| Compound | Symmetry | System | Method | Remark | Result | measured |
|---|---|---|---|---|---|---|
| Mg2CdZnO4 | I-42m | - | r2SCAN meta-GGA | without LO-TO splitting | highest zone-center phonon 532 cm⁻¹ | - |
| BaSr₃Zn₂ | #99 | - | HSE06 hybrid DFT | - | volume 40.3 Å³ per atom | - |
| LaAuCdSb₂ | #156 | cell parameters taken from LaAuZnSb₂ | HSE06 hybrid DFT | without LO-TO splitting | highest zone-center phonon 168 cm⁻¹ | - |
| Ti₄C₃N | #123 | - | HSE06 hybrid DFT | - | calculated band gap 0.00 eV | - |
| Sc2InGaN4 | C2/m | - | DFT (PBEsol) | - | lowest optical phonon at the zone centre (negative if imaginary) 114.8 cm⁻¹; mean electronic relative permittivity 9.089; long-wavelength refractive index (mean over directions) 3.015 | - |
| Mo₃Cr₅ | #123 | - | PET-OMat-S (machine-learned potential) | - | elastic constant C44 83.10 GPa; Poisson's ratio (Hill average) 0.305; longitudinal speed of sound in a polycrystal 6.503 km/s; transverse speed of sound in a polycrystal 3.445 km/s; elastic Debye temperature 484.8 K | - |
| CsBrF₂ | #58 | - | r2SCAN+D3(BJ)-ATM | - | volume 27.2 Å³ per atom | - |
| Hf₂Nb₂In | #139 | - | HSE06 hybrid DFT | - | density of states within about 0.4 eV of the Fermi level 0.717 states/eV per atom | - |
| CdPbSeTe | #156 | cell parameters taken from CdSnSeTe | HISS | - | calculated band gap 0.18 eV | - |
| MgZn₂O₃ | #71 | - | DFT (PBEsol) | - | formation energy -1.87 eV per atom | - |
| GaAl₂P₂As | #156 | uniaxial strain ε = +1% along [112̄0] | DFT-LDA | - | calculated band gap 1.24 eV | - |
| AgGa₂Ge | #123 | - | OFR2 | doubtful: it relaxed to a cell whose proportions differ from the given one's by over 8% | calculated band gap 0.00 eV | - |
| NbAl₃ | #194 | - | HSE06 hybrid DFT | - | density of states within about 0.2 eV of the Fermi level 0.367 states/eV per atom | - |
| SnCGeSi₅ | #25 | shear strain of +2.25% between the [001] and [010] directions | r2SCAN meta-GGA | - | calculated band gap 0.00 eV | - |
| Zn3Hg3Se2S4 | Cm | - | DFT-LDA | - | calculated band gap 0.15 eV | - |
| Fe6Ga2C | P4/mmm | - | DFT (PBEsol) | without LO-TO splitting | highest zone-center phonon 670 cm⁻¹ | - |
| In3Al2NSb4 | Imm2 | - | r2SCAN+rVV10 | - | density of states within about 0.2 eV of the Fermi level 0.066 states/eV per atom | - |
| wurtzite InSb | - | shear strain of +3.6% between the [11̄00] and [0001] directions | WC | doubtful: the gap is so narrow that the bands may be crossed or inverted | calculated band gap 0.02 eV | unstrained InSb (sphalerite, F-43m): band gap = 0.18 eV (at Γ) |
| MgC₂ | #12 | - | vdW-DF3-opt1 | without LO-TO splitting | highest zone-center phonon 1908 cm⁻¹ | - |
| SbGa₃Se₄TeS | #8 | - | vdW-DF-C09 | doubtful | hole mass (harmonic mean over directions) 1.165 m_e | - |
| Sr₂ZnSbAs | #36 | - | DFT (PBEsol) | - | lowest optical phonon at the zone centre (negative if imaginary) 43.67 cm⁻¹; mean lattice thermal conductivity at 300 K 1.341 W/(m K); mean lattice thermal conductivity at 300 K with a single isotope of each element 1.349 W/(m K) | - |
| Mg₂La₄TlGaN₂ | #139 | - | HISS | - | density of states within about 0.4 eV of the Fermi level 0.222 states/eV per atom; shear modulus (Hill average) 51.92 GPa; Young's modulus (Hill average) 127.3 GPa; highest zone-centre vibration of the computed cell 396.2 cm⁻¹; Poisson's ratio (Hill average) 0.226; longitudinal speed of sound in a polycrystal 4.763 km/s | - |
| Hf₂Zn₃Ga | #25 | - | DFT (PBEsol) | - | formation energy -0.35 eV per atom | - |
| MnCo2Sn | Fm-3m | +3% uniaxial strain along [110], other dimensions held | PBEsol+DMFT | - | largest lasting moment of a d shell in the paramagnet 3.605 μB; largest instantaneous moment of a d shell 3.746 μB | - |